Al₂TeSe, nanosheet | DFT-PBE | lowest optical phonon frequency at Γ (imaginary shown as negative) 53.52 cm⁻¹
Mo₄SSe₄Te₃ (P3m1), +3% equibiaxial strain in (0001), other strain components zero | r2SCAN+rVV10 | lowest optical phonon frequency at Γ (imaginary shown as negative) 14.14 cm⁻¹